a photodiode's simulation (drift-diffusion, with HSE06's gap and AMSET on r2SCAN's bands) gives monoclinic Ba1 O10 Si3 Y2 (No. 11) a bandwidth-efficiency product of 0.00 GHz and a quantum efficiency at 193 nm of 0.00 %. a photodiode's simulation (drift-diffusion, with HSE06's gap and carriers and r2SCAN+rVV10's spectrum) gives orthorhombic Au2 Ge1 S4 Sr1 (No. 23) a bandwidth-efficiency product of 0.00 GHz and a quantum efficiency at 850 nm of 0.00 %.